We ran r²SCAN on SrEuAg2S2F2 (P4mm) and found that its reflectance (450 nm) is 19 %, its reflectance (550 nm) is 18 %, its reflectance (633 nm) is 17 % and its reflectance (650 nm) is 17 %.